Computed values

Crystal; Case; Method; Remark; Result
the gas-phase reaction In(OiPr) → InH + Me2CO; -; CCSD(T)//ωB97M-V; "not checked against measurements; the saddle lies below the separated products"; activation enthalpy at 298 K (one step) 122.3 kJ/mol
4H-SiC; Niᵢ, net spin 1 μB at charge +1 and 0 μB at charge 0; HSE06 hybrid DFT; such values missed their lab check; "relaxation energy (charge +1, from the geometry of charge 0) 0.38 eV; Huang Rhys factor (charge +1, from the geometry of charge 0) 8.1; effective phonon energy (charge +1, along the +1/0 configuration coordinate) 40 meV; relaxation energy (charge 0, from the geometry of charge +1) 0.44 eV; Huang Rhys factor (charge 0, from the geometry of charge +1) 8.4; effective phonon energy (charge 0, along the +1/0 configuration coordinate) 45 meV"
monoclinic Ga₂O₃; Nb_Ga, in its lowest form at each charge; HSE06 hybrid DFT; "the supercell may bias an open shell's anisotropy; not checked against measurements"; "lowest principal value of the elastic dipole (positive if it expands the crystal) (charge +1, Fermi level at the valence band top) 5.3 eV; middle principal value of the elastic dipole (positive if it expands the crystal) (charge +1, Fermi level at the valence band top) 6.6 eV; highest principal value of the elastic dipole (positive if it expands the crystal) (charge +1, Fermi level at the valence band top) 9.8 eV"
gas-phase reaction H2 → 2 H; -; optB88-vdW//PBE0-D3(BJ); not checked against measurements; reaction enthalpy at 298 K 445.0 kJ/mol